1. Mg2Cd3SeTe4 [R3m], (11-20) surface, 4.5 Å film: MACE-MPA-0 (machine-learned potential) surface energy 0.20 J/m²
2. tetragonal Rh<sub>2</sub>TaMg [No. 139], (100) surface plane, 4.2 Å film: HSE06 hybrid DFT (remark: doubtful: it includes the strain energy of another functional's geometry) surface energy 1.91 J/m²